| Compound | Symmetry | Case | Functional | Remark | Result | measured |
|---|---|---|---|---|---|---|
| AgY<sub>2</sub> | P4/mmm | - | MS-B86bl | - | D(E) averaged from about 0.2 eV below to about 0.2 eV above E<sub>F</sub> 1.065 states/eV per atom | - |
| ordered Cs<sub>0.5</sub>Rb<sub>0.5</sub>HI<sub>2</sub> | I422 | - | DFT-PBEsol | - | atomic volume 38.8 A^3/atom | - |
| ScHfPtZn | P4mm | - | DFT-r2SCAN | - | E<sub>form</sub> -0.77 eV/atom | - |
| ZrTaW<sub>2</sub>Si<sub>2</sub> | Fmm2 | - | DFT-HSE06 | - | theoretical band-gap energy 0.00 eV | - |
| ZnMoN<sub>2</sub> | P6<sub>3</sub>/mmc | - | DFT (LDA) | - | atomic volume 9.5 A^3/atom | - |
| Ag<sub>2</sub>CdGeS<sub>2</sub>Te<sub>2</sub> | Fmm2 | - | LAK | doubtful: it includes the strain energy of another functional's geometry | E<sub>form</sub> -0.35 eV/atom | - |
| ScTiFe<sub>3</sub>Re | R3m | - | MACE-MPA-0 (machine-learned potential) | not the ground state | shear modulus (VRH average) 64.40 GPa; Hill-averaged Young's modulus 170.6 GPa; max. Γ phonon freq. (computed cell) 309.0 1/cm; ScTiFe<sub>4</sub>–ScTiRe<sub>4</sub> mixing energy (F-43m endmembers as reference) 26.93 meV atom⁻¹; Poisson's ratio from the Hill-averaged bulk and shear moduli 0.324; polycrystalline P-wave velocity 5.372 km/s | - |
| Y<sub>3</sub>ScP<sub>4</sub> | Pm-3m | - | PET-OMAD-S (machine-learned potential) | - | atomic volume 21.2 A^3/atom | - |
| ordered BeS<sub>0.5</sub>Se<sub>0.5</sub> | P-4m2 | +1.6% uniaxial strain along [110] | DFT-r2SCAN | - | a 3.572 Å; cell length c 4.996 Å; density 3.364 g/cc; mean distance to the closest neighbouring atom 2.161 Å; minimum distance from Be to its nearest neighbors 2.141 Å; longest Be bond length in the first coordination shell 2.218 Å | - |
| Ba2LaBiO6 | C2/m | -1.5% uniaxial strain along [010] | MGGAC | - | theoretical band-gap energy 3.33 eV | unstrained Ba2LaBiO6 (monoclinic double perovskite, C2/m): optical gap = 1.77 eV (powder, diffuse reflectance) |
| InGa<sub>3</sub>Al<sub>2</sub>P<sub>6</sub> | Cm | - | DFT-HSE06 | - | atomic volume 21.3 A^3/atom | - |
| V<sub>2</sub>Cu | Fmmm | - | PET-MAD-S 1.6 (machine-learned potential) | without LO-TO splitting | maximum zone-center phonon frequency (no LO-TO splitting) 274 1/cm | - |